Calculated properties

crystal & system & method & remark & impurity segregation energy with respect to a substitutional lattice site in bulk Al3Sc (negative if bound) [eV] \\
\hline
Cu substituting for Al at the Σ5 (210)[001] symmetric tilt grain boundary in L12 Al3Sc & substituting on the most compressed Al site, one solute atom per 1.12 nm² & r²SCAN & not checked against measurements & -0.10 \\